Simulation summary

Q: What does HSE06 ΔSCF on r2SCAN geometries give for B on C's site next to Ge on Si's site in 4H-SiC (P63mc) (4H polytype, charge -1, on the C site with 4 Si at 1.89 Å and the Si site with 4 C at 1.89 to 1.90 Å, atom: B with 3 Si at 1.90 Å and 1 Ge at 1.95 Å, part of the defect) (remark: such values missed their lab check, which had only other elements)?
A: The B 1s binding energy minus that of boron substituting for silicon in charge state -1 is -3.85 eV.

Task: estimate the PBEsol ΔSCF on r2SCAN geometries result for carbon substituting for boron next to carbon substituting for nitrogen (C_{B}–C_{N}) in hexagonal BN (at the measured lattice, charge 0, atom: B with 2 N at 1.44 to 1.45 Å and 1 C at 1.50 Å, 1.5 Å from the defect) (remark: such values missed their lab check, which had only other elements).
Answer: B 1s binding energy shift with respect to the pristine bulk -1.12 eV

Task: estimate the PBEsol ΔSCF on r2SCAN+rVV10 geometries result for a B atom (in B2H6; bonded to 4 H) of reacted B2H6 (rearranged) on HfO2(001) (monoclinic, hydroxylated, bridging OH at 7.6 nm⁻²) (adsorption density 0.95 nm⁻²) (remark: not checked against measurements; other products may be lower).
Answer: B 1s core-electron binding energy shift (ΔCEBE) relative to B bound to 4 H and B in an isolated B2H6 molecule -3.20 eV

Q: What does RPBE ΔSCF on r2SCAN+rVV10 geometries give for a B atom (bonded to 3 H, and to Si and 2 Ni of the surface) of intact adsorbed BH3 on NiSi(010) (clean surface, Pnma indexing, b = shortest axis) (adsorption density 0.89 nm⁻²) (remark: not checked against measurements; the thin slab distorts; the surface is metastable, as it has a lower form)?
A: The work-function-corrected B 1s binding energy shift vs. B with 3 bonded H neighbours in BH3 vapour (Φ of the adsorbate-free surface added) is -4.65 eV.

Task: estimate the HSE06 ΔSCF on r2SCAN+rVV10 geometries result for a B atom (bonded to 3 H, and to O of the surface) of intact adsorbed BH3 on clean (0001)-oriented α-Al2O3 surface (adsorption density 0.73 nm⁻²) (remark: not checked against measurements).
Answer: B 1s binding energy shift relative to B bonded to 3 H in gas-phase BH3 -3.10 eV

Task: estimate the RPBE ΔSCF on r2SCAN+rVV10 geometries result for a B atom (in BCl2; bonded to 2 Cl, and to N and Ti of the surface) of the adsorbed product of the step BCl3 → BCl2* + Cl* on bare TiN (100) substrate (adsorption density 0.86 nm⁻²) (remark: not checked against measurements; the product may have lower forms).
Answer: work-function-corrected B 1s binding energy shift vs. B with 3 bonded Cl neighbours in BCl3 vapour (Φ of the adsorbate-free surface added) -6.64 eV

Task: estimate the r2SCAN ΔSCF result for boron substituting for gallium next to the nitrogen self-interstitial (B_{Ga}–N_{i}) in wurtzite GaN (No. 186) (charge +3, atom: B with 3 N at 1.45 to 1.47 Å, part of the defect) (remark: such values missed their lab check, which had only other elements).
Answer: B 1s binding energy minus that of boron substituting for gallium in charge state 0 0.91 eV, B 1s initial-state CLS vs. B_Ga (q = 0) 0.85 eV and final-state relaxation contribution to the B 1s BE shift (reference: B on the Ga sublattice at charge 0) 0.06 eV